DFT results

Task: estimate the PBE result for CsRbSc2Se4 in C2/m (-1% uniaxial strain along [001]) (remark: doubtful).
Answer: CBM effective mass 0.64 m₀

Q: What does LDA (VWN) give for LuGdTe2 in R-3m, No. 166?
A: The average vF is 2.782 10⁵ m/s and the largest atomic spin magnetic moment is 6.795 μB.

Q: What does PBEsol give for MgCuZnO3 in P3m1, No. 156 (lattice parameters set to MgCdZnO3 values)?
A: The mean nearest-neighbour (NN) spacing is 2.025 Å and the Cu-site bond length averaged over the 4 nearest neighbours is 2.042 Å.

Q: What does LDA give for Nb2MoN3 in Immm, No. 71?
A: The mean density of states in a window of roughly ±0.2 eV centred on EF is 0.536 states/eV per atom.

Task: estimate the r2SCAN+D3(BJ) result for BPS4 in I222, No. 23 ((001)-plane biaxial strain: +2.4%) (remark: without LO-TO splitting).
Answer: ω_max(Γ) 719 1/cm

Q: What does MACE-MPA-0 (machine-learned potential) give for V2TaMoP4 in P-6m2, No. 187 (remark: without LO-TO splitting)?
A: The ω_max(Γ) is 306 1/cm.

Q: What does PET-OMAD-S (machine-learned potential) give for WMoN2 in P3m1?
A: The lowest optical-branch frequency at the BZ center (negative for an imaginary mode) is 55.55 1/cm.

Q: What does PBE give for BaSrTi2O6 in Amm2 (+3% biaxial strain in the (001) plane)?
A: The lattice parameter a is 4.075 Å, the cell parameter along the b axis is 8.152 Å, the lattice parameter c is 7.929 Å, the calculated density is 5.254 g/cc, the mean nearest-neighbour (NN) spacing is 2.113 Å and the min. Ba–1NN distance is 2.812 Å.